| compound | symmetry | case | theory | remark | result |
|---|---|---|---|---|---|
| SbB3O6 | C2 | - | G0W0@r2SCAN | - | calculated band gap by G0W0 6.56 eV |
| Zn$_{2}$GaPN$_{4}$ | Pmn2$_{1}$, No. 31 | - | HSE06 | - | calculated least direct gap 3.65 eV |
| Ca2ZnAs2 | Cmc21 | (130) surface | r2SCAN | - | surface energy 0.7 J/m2 |
| Sc$_{4}$In$_{2}$O$_{9}$ | P$\bar{3}$c1, No. 165 | - | HSE06 | - | calculated band gap 5.4 eV |
| LaAgTe2 | P21/c | no spin | r2SCAN+rVV10 | - | volume 30 Å³/atom |
| Zr$_{7}$Rh$_{3}$ | P6$_{3}$mc, No. 186 | - | r2SCAN | - | density 7.54 g/cm³; energy above competing phases 0 meV/atom; cohesive energy 6.15 eV/atom; states at Fermi level 0.95 per eV per atom |
| K$_{6}$ZnS$_{4}$ | P6$_{3}$mc, No. 186 | point defect P$_\text{S}$ | the study of a defect (r2SCAN+rVV10, against HSE06's band edges) | - | defect's formation energy in mid-gap, under the growth that favours it 1.37 eV |
| O-phase Ti$_{2}$NbAl | - | - | r2SCAN | - | bulk modulus 134 GPa |
| Y$_{2}$Ru$_{5}$Ga$_{9}$ | I4/mmm, No. 139 | (103) surface | r2SCAN | - | work function 4.2 eV |
| rock-salt quicklime | - | - | EOM-CCSD | - | mean energy of the F centre's absorption band by EOM-CCSD 4.50 eV; photon energy of the lowest part of the F centre's band by EOM-CCSD 4.50 eV; splitting of the F centre's band by EOM-CCSD 0.00 eV |
| Pd$_{5}$Al$_{2}$Si | Pbam, No. 55 | (201) surface | LDA | - | work function 5.1 eV |
| LiGe$_{3}$SbTe$_{5}$ | R3m, No. 160 | - | r2SCAN+rVV10 | - | shear modulus 21 GPa; Young's modulus 53 GPa |
| CaNbB$_{4}$ | P6/mmm, No. 191 | - | r2SCAN | - | magnetic moment 0.0 μB/atom |
| Sb$_{24}$BAs$_{7}$S$_{48}$ | Cm, No. 8 | - | r2SCAN | - | density 4.08 g/cm³; energy above competing phases 31 meV/atom; cohesive energy 3.12 eV/atom |
| Sc$_{2}$Ni$_{2}$Sn | P4/mbm, No. 127 | - | BEEF-vdW | - | magnetic moment 0.0 μB/atom |
| ThFe$_{2}$Ge$_{2}$ | I4/mmm, No. 139 | - | r2SCAN | - | magnetic moment 0.0 μB/atom |
| YSbSe3 | P21/m | - | r2SCAN+rVV10 | - | density 5.24 g/cm³; energy above competing phases 30 meV/atom; cohesive energy 4.26 eV/atom |
| Cu$_{2}$CdGeTe$_{4}$ | Pmn2$_{1}$, No. 31 | - | r2SCAN+rVV10 | - | shear modulus 22 GPa; Young's modulus 59 GPa |
| LaB2C | R-3m | - | r2SCAN | - | elongation of the equilibrium shape 1; flatness of the equilibrium shape 1.08; share of the equilibrium shape on its main form of face 46 %; mean surface energy of the equilibrium shape 1.26 J/m²; formation energy of a 5 nm particle -0.389 eV per atom; sphericity of the equilibrium shape 0.93 |
| Cd5Te4S | R3m | - | QSGW | - | least direct gap by QSGW 1.70 eV |
| KHo$_{2}$CuSe$_{4}$ | Cmcm, No. 63 | point defect V$_\text{Cu}^{×}$, Cu-rich | r2SCAN | - | formation energy 0.6 eV |
| ordered Ga$_{0.8}$Al$_{0.2}$N | I$\bar{4}$m2, No. 119 | - | r2SCAN | - | bulk modulus 199 GPa |
| Mn$_{3}$Fe$_{2}$Ge$_{3}$ | P6$_{3}$/mcm, No. 193 | - | r2SCAN | - | largest atomic moment 3.47 μB; magnetisation 1.55 T; size of the spin polarisation at Fermi level 32 %; lead of parallel spins over the best other order 33 meV per magnetic atom |
| Hf4InN | P2/m | - | r2SCAN | - | shear modulus 64 GPa; Young's modulus 167 GPa |
| DyPt₃Si₂ | #12 | - | r2SCAN | - | density 13.35 g/cm³; energy above competing phases -9 meV/atom; states at Fermi level 0.45 per eV per atom |
| BiMg$_{4}$Al$_{3}$Cr$_{4}$S$_{16}$ | P2/m, No. 10 | - | r2SCAN | - | shear modulus 35 GPa; Young's modulus 91 GPa |
| MoRu$_{3}$ | P$\bar{6}$m2, No. 187 | point defect F$_\text{i}$ | r2SCAN | - | binding energy of one added F atom -0.87 eV; volume that one added F atom takes up 12.2 Å³; change of the cell's net moment with one F atom added 0.00 μB |
| D022 VAl3 | I4/mmm | (112) surface | r2SCAN | - | surface energy 1.7 J/m2 |
| Ni2Ir13 | P-1 | - | r2SCAN | the magnetic order is undecided | largest atomic moment 0.55 μB; magnetisation 0.10 T; size of the spin polarisation at Fermi level 5 %; lead of parallel spins over the best other order 2 meV per magnetic atom |
| Ag2ZnSiS4 | Pc | - | r2SCAN | - | electronic permittivity by r2SCAN 5.76 |
| olivine cadmium orthogermanate | - | - | DD-RSH-CAM with spin-orbit coupling | - | calculated excess of the least direct gap over the band gap by DD-RSH-CAM 0.00 eV |
| lanthanum titanium oxynitride | I2$_{1}$2$_{1}$2$_{1}$, No. 24 | - | r2SCANh | - | formation energy -3.0 eV/atom |